DD-r²SCAN run on monoclinic indium gallium zinc oxide (space group P2/m, #10), nitrogen replacing oxygen, with its cations ordered, on the O site with 2 Ga + 2 Zn neighbours at a mean 1.99 Å, net spin 2 μB at charge +3 and 1 μB at charge +2 (remark: one charge is never the lowest (negative U); the spin is unsure; an unsure charge correction; such values missed their lab check) finished: emission bandwidth at 0 K for electron capture by a center of charge +3 = 0.50 eV
HISS run on an N vacancy near the interface of SiO2 on the polar faces of GaN, 1.3 Å into the GaN from interface 1, the Ga face, (0001), of GaN against SiO2, at a site bonded to 4 Ga (remark: one site in one model; a metastable level in HSE06; the defect moves or rebonds away from this site; includes a wider rearrangement of the stack; not converged with the cell's size; the same calculation in HSE06 missed its lab check) finished: Fermi level position above the GaN VBM where the stable charge state changes between +3 and +2 = 2.43 eV, Fermi level position above the GaN VBM where the stable charge state changes between +2 and +1 = 2.13 eV
LAK + defect scattering theory run on cubic elemental silver (space group Fm-3m, #225), substitutional rhodium finished: dilute-limit defect resistivity per at.% = 2.42 μΩ cm per at.%
transition-state theory on r²SCAN+rVV10 run on methylated amorphous SiO2 with 2.8 Si-CH3/nm² and 1.4 OH/nm² (model of SiOCH), pentanenitrile adsorbed, 1.45 nm² cell, gas at 10 Pa (remark: not checked against measurements; one patch of a glass that a learned potential made; the slab may have a lower form) finished: lg θeq for molecular adsorption at 250 °C, with no reactions considered = -5.6
HSE06 ΔSCF on r²SCAN geometries run on sapphire (aluminium oxide), interstitial hydrogen, charge -1, atom: O with 4 Al at 1.84 to 2.16 Å, 3.5 Å from the defect (remark: such values missed their lab check) finished: O 1s XPS chemical shift relative to the defect-free host = -0.60 eV
scalar-relativistic ωB97M-V run on an isolated pair of neutral Zn and Kr atoms, lowest electronic state found, head-on collision, by centre-of-mass energy (remark: not checked against measurements) finished: internuclear separation at closest approach for E = 1 eV = 2.430 Å, internuclear separation at closest approach for E = 3 eV = 2.030 Å, internuclear separation at closest approach for E = 10 eV = 1.645 Å, internuclear separation at closest approach for E = 30 eV = 1.343 Å, internuclear separation at closest approach for E = 100 eV = 1.042 Å, internuclear separation at closest approach for E = 300 eV = 0.811 Å
r²SCAN-D4//ωB97X-D3(BJ) run on the gas-phase dissociation n-C3F7 → CF3CF2CF + F, parent molecule: heptafluoropropyl radical (remark: not checked against measurements) finished: bond dissociation energy (BDE) at 0 K = 5.15 eV
harmonic transition-state theory on r²SCAN+rVV10//rev-vdW-DF2 run on decomposition of adsorbed Al(CH2CHCH2)Cl to adsorbed AlCl and adsorbed CH2CHCH2 on Al/Co-terminated CoAl(110) (remark: the same calculation in rev-vdW-DF2 missed its lab check on barriers; the slab's lower magnetic state isn't used) finished: log10(kf/s⁻¹) at 200 °C = 11.5, log10(kf/s⁻¹) at 300 °C = 11.7, log10(kf/s⁻¹) at 400 °C = 11.9, base-10 logarithm of the per-site reverse rate constant in s⁻¹ at 300 °C and unit coverages = 9.3